First-principles data

With DFT-r2SCAN, we obtain for scheelite-type BaMoO4 (#88) an enthalpy of formation of -2.77 eV/atom. Experimentally, it has a formation enthalpy of -370 kcal/mol (298 K).

With r2SCAN+rVV10, we obtain for tetragonal Sc4AsTe3 (#139) a bulk modulus B_0 of 72 GPa.

Calculations on hexagonal RbBeAs (#194) with r2SCAN+rVV10 yield a bulk modulus B_0 of 43 GPa.

With G0W0 from r2SCAN, we obtain for C18H14O2N4 (C2/c) a calculated difference between the direct and fundamental G0W0 band gaps without excitonic effects of 0.01 eV.